- Ca₂PtAu in Fm-3m, neutral Nᵢ defect, relative to the pure elements, supercell of 32 atoms: DFT (r2SCAN) (remark: doubtful) defect formation energy -0.08 eV
- NiSe₂V₂O₁₀ in P-1, neutral Ni(Se) defect, relative to the pure elements, supercell of 30 atoms: DFT (LDA) (remark: doubtful: it includes the strain energy of another functional's geometry) defect formation energy 0.95 eV
- In₃Ga₂PSb₄ in R3m, Ge(Sb) defect (site 2 of 4), substituted fraction x = 1/16: PET-OMAD-S (machine-learned potential) substitution energy 0.51 eV
- TiTaWAl in P4mm, (110) surface, 4.6 Å film: PET-OMAD-S (machine-learned potential) surface energy 2.32 J/m²
- CaRhGeSi₂ in I4mm, neutral Vac(Ca) defect, simulation box of 25 atoms: rMS-RPBEl density of states N(E) averaged over approximately EF ± 0.4 eV 0.413 states/eV per atom
- Hf₅ScAu₈ in Amm2: PET-OMAD-S (machine-learned potential) speed of sound (shear waves, polycrystal) 1.877 km/s, Debye temperature ΘD from the average sound velocity 236.9 K
- HfRuPtSi₂(100) slab in I-4m2, 3.9 Å slab: WC calculated energy band gap 0.00 eV
- Ta₄Mn(110) slab in I4/m, 5.1 Å slab: hybrid DFT (HSE06) calculated energy band gap 0.00 eV
- HfNiSi in R-3m, neutral Vac(Ni) defect (7-fold site), simulation box of 36 atoms: DFT (r2SCAN) average outward displacement of the defect's nearest neighbors -0.098 Å, maximum host-atom displacement 0.292 Å
- GaMoO4F in P4/nmm, (100) surface, 6.8 Å film: DFT-PBEsol VBM depth below vacuum 8.20 eV
- Rb₂Pt₄Se₃S₃ in P1: DFT-PBEsol V/N 25.1 Å3/atom
- Ta4Mn5Al in P4/mmm: SOGGA density of states N(E) averaged over approximately EF ± 0.4 eV 0.668 states/eV per atom, spin polarisation near the Fermi level -39.00 %, largest on-site spin moment 1.000 μ_B
- Hf3Zr4N7 in R3, O substituting for N (site 2 of 3), 1 in 14: DFT (r2SCAN) unit-cell edge length a 8.530 Å, cell parameter along the c axis 7.920 Å, average distance from the dopant site to its 6 nearest neighbors 2.363 Å, relative change in mean atomic volume 0.125 %
- Y₂SnN in R-3m, neutral Vac(N) defect, simulation box of 28 atoms: vdW-DF-cx density of states N(E) averaged over approximately EF ± 0.4 eV 0.419 states/eV per atom
- Ca₄Bi₄O₈ICl₃ in Cm: hybrid DFT (HSE06) V/N 20.0 Å3/atom
- YScNb₂O₈ in P2: DFT (r2SCAN) mh* (harmonic average over directions) 1.848 m0